First-principles data

We ran DFT-r2SCAN on a Ga atom (bonded to 5 O; 3.90 Å from the defect) at an O vacancy holding one H (charge -1; as H on metal; the missing O was bonded to 3 Ga; nearest metals Ga at 1.6 Å, Ga at 1.9 Å, Ga at 2.1 Å, Ga at 3.2 Å and Ga at 3.4 Å) in a-Ga2O3 (remark: not checked against measurements; a learned potential made the glass; metals trap two of the electrons; without the cell's charged background, about 0.2 eV higher per unit of positive charge; with the core hole its sign may differ) and found that its initial-state Ga 1s binding-energy shift (relative to its element's mean in the defect-free film) is -0.11 eV and its initial-state Ga 1s binding-energy shift (relative to the same atom without the defect) is -0.12 eV.
When a Ga atom (neighbours O at 1.87, 1.91, 1.91 and 1.95 Å; H at 1.74 Å; nearest metal Ga at 2.76 Å; 1.74 Å from the defect) at an O vacancy with two H 4.2 and 7.2 Å away (charge +2; as one H on metal and a hydroxyl; the missing O was bonded to 3 Ga; the metals nearest to the vacant site are Ga at 1.9 Å, Ga at 2.2 Å, Ga at 2.3 Å, Ga at 3.0 Å and Ga at 3.0 Å) in amorphous In-Ga-O with In:Ga = 1:5 is calculated with DFT-r2SCAN (remark: not checked against measurements; a learned potential made the glass; without the cell's charged background, about 0.2 eV higher per unit of positive charge; with the core hole its sign may differ), the initial-state Ga 1s binding-energy shift (relative to its element's mean in the defect-free film) is 0.19 eV and the initial-state Ga 1s binding-energy shift (relative to the same atom without the defect) is -0.49 eV.